Calculated properties

| Formula | System | Method | Remark | Result |
|---|---|---|---|---|
| methylated amorphous SiO2 (a model of SiOCH), with 2.8 Si-CH3 and 1.4 OH per nm², carrying the product of O-H* + Ru(tmm)(CO)3 → O-Ru(CO)3(tmm·H)* | reaction Ru(CO)3(tmm·H)* + H2 → RuH(CO)3* + tmm·H2, 1.45 nm² cell, gas at 10 Pa | transition-state theory on rev-vdW-DF2//r2SCAN+rVV10 | not checked against measurements; one patch of a glass that a learned potential made; the precursor's own reaction is doubtful; the slab may have a lower form | log10 of the net rate per site in s⁻¹ at 150 °C, for this reaction in the absence of competing ones -10.8; log10 of the net rate per site in s⁻¹ at 250 °C, for this reaction in the absence of competing ones -8.2; log10 of the net rate per site in s⁻¹ at 350 °C, for this reaction in the absence of competing ones -6.4; log10 of the net rate per site in s⁻¹ at 450 °C, for this reaction in the absence of competing ones -5.1 |
| a-Al2O3 (7.2 OH/nm²) | reaction Ru(tmm)(CO)3 → Ru(tmm)(CO)2* + CO (Ru(tmm)(CO)3 = tricarbonyl(trimethylenemethane)ruthenium) at a full inhibitor layer of acetylacetone (enol) (bound by Hacac + OH* → C5H7O2* + H2O; 3.6 per nm²), lateral cell area 1.11 nm², under 10 Pa of gas | transition-state theory on HSE06-D3(BJ)//r2SCAN+rVV10 | not checked against measurements; a higher saddle may lie on the way; a surface atom is drawn up, over an unknown barrier; an unconfirmed saddle; one patch of a glass that a learned potential made; the slab has a lower form; with estimated vibrations | log10 of the net rate per site in s⁻¹ at 150 °C, for this reaction in the absence of competing ones -29.1; log10 of the net rate per site in s⁻¹ at 250 °C, for this reaction in the absence of competing ones -23.6; log10 of the net rate per site in s⁻¹ at 350 °C, for this reaction in the absence of competing ones -19.9 |